At the HSE06 hybrid DFT level, a Si dangling bond (backed by two Si and one O) with added SH near the interface of HfO2/SiO2 on Si(001) (in the silicon layer, 0.5 Å away from interface 4 with SiO2, bottom (001) face) (remark: one site in one model; its depth differs with its charge) shows a net magnetic moment (spin only) in charge state 0 of 0.00 Bohr magnetons.